Computed values

formula & case & method & remark & result \\
\hline
the reaction HCOOH* → HCOO* + H* on Ru(0001) precovered with 2.9 PF3 per nm² & 1.02 nm² cell & RPBE//rev-vdW-DF2 & not checked against measurements & reaction energy (each species adsorbed separately) -0.75 eV \\
reaction hfac* → CF3C(O)CC(CF3)O* + H* on Al/Cu-terminated θ-CuAl2(101) & hfac: hexafluoroacetylacetonate & RPBE//rev-vdW-DF2 & not checked against measurements; the surface itself rearranges & reaction energy (each species adsorbed separately) 0.41 eV \\
surface reaction Si$_{3}$H$_{8}$(ads) → SiH$_{3}$SiHSiH$_{3}$(ads) + H(ads) on Ni/Si-terminated NiSi(111) initially covered with 6.9 Cl adatoms per nm² & 1.16 nm² of surface per periodic cell & optB88-vdW//rev-vdW-DF2 & not checked against measurements; an adsorbed state may be short-lived; the layer rearranges into a higher form than its reference, and a lower one may exist & reaction energy (each species adsorbed separately) 0.02 eV \\
fluorine-terminated rutile GeO$_{2}$(110), terminal F 5.6 nm⁻², bridging F 5.6 nm⁻² & etch step *GeF + HF(g) → *GeF-F + H (on 1 O) (HF splitting its H-F bond), computational cell spanning 1.07 nm² in the surface plane & HSE06-D3(BJ)//r2SCAN+rVV10 & not checked against measurements; other bonds change too; sensitive to the slab's thickness & reaction energy (from the separated reactants to the product) 1.26 eV \\
CH$_{3}$OH* → CH$_{2}$OH* + H* on Rh(100) & - & optB88-vdW//rev-vdW-DF2 & not checked against measurements & reaction energy (each species adsorbed separately) -0.16 eV \\
C$_{2}$H$_{4}$* → 2 CH$_{2}$* on the Si-terminated HfSi(210) surface (b < c < a) & - & r2SCAN+rVV10//rev-vdW-DF2 & not checked against measurements & reaction energy (each species adsorbed separately) -0.53 eV \\
reaction Zr(CH3O)(MeCp)(CH3)* → Zr(CH3O)(MeCp)* + CH3* on Si-terminated ZrSi2(021) (axes c < a < b) & - & RPBE//rev-vdW-DF2 & this method puts whole depositions too far uphill & reaction energy (each species adsorbed separately) -1.17 eV \\
chlorine-passivated (2×1) reconstruction of the germanium (001) surface, outside the reaction site & reaction Ga(CH3)3(g) → Ga(CH3)2* + CH3* (dissociative adsorption) at the two atoms of one dimer (bare Ge and bare Ge), cell cross-section 2.56 nm² parallel to the surface & r2SCAN+rVV10 & not checked against measurements & reaction energy (from the separated reactants to the product) -2.57 eV \\
hydrogenated amorphous silicon carbonitride (SiCN:H) with 21% H (modelled as Si46N32C26H28) & reaction Si-N + H2 → Si-H + H-N of one molecule with one Si-N bond, at one 1.94 Å bond picked for a low transition state, with the attacked Si bonded to 2 N and 2 C, and the leaving N to 3 Si at angles of 103° and 144° to the bond & r2SCAN on r2SCAN+rVV10 geometries & the same calculation in r2SCAN+rVV10 missed its lab check on reaction energies; the glass is a bond-switching model; this glass's gap and easiest reactions may be those of defects & reaction energy (from the free gas and the empty glass, negative if favourable) -0.56 eV \\
non-crystalline Zn$_{2}$SiO$_{4}$ & reaction Si-O + CH3OH → Si-OCH3 + H-O of one molecule with one Si-O bond, for cleavage of an individual 1.58 Å Si–O bond chosen for a low-lying transition state, target Si bearing 4 O, departing O shared by 1 Si and 1 Zn, bridging angle 136° & PBE0-D3(BJ) on r2SCAN+rVV10 geometries & the same calculation in r2SCAN+rVV10 missed its lab check on reaction energies; a learned potential made the glass; other bonds change too; the search is unsure in glasses with a metal; the attacked bond doesn't fully break; counted from a lower form of the glass & reaction energy (from the free gas and the empty glass, negative if favourable) 0.05 eV \\
chlorine-passivated germanium (001) surface with 2×1 periodicity & reaction SiH3(g) + Cl* → SiH3Cl(g) (abstraction by a radical) at a surface Sn atom next to Ge, cell cross-section 2.56 nm² parallel to the surface & RPBE//r2SCAN+rVV10 & not checked against measurements & reaction energy (from the separated reactants to the separated products) -1.45 eV; reaction energy (from the separated reactants to the adsorbed products, before desorption) -1.38 eV; desorption energy of the gaseous product -0.07 eV \\
clean InAs(110) surface & etch step (*As)(*Br)InBr2 → the surface without it + InBr3(g) (InBr3 leaving; once the site has reacted with 3 Br2), simulation cell with a 1.57 nm² cross-section parallel to the surface & RPBE//r2SCAN+rVV10 & not checked against measurements & reaction energy (to the separated products) 0.32 eV \\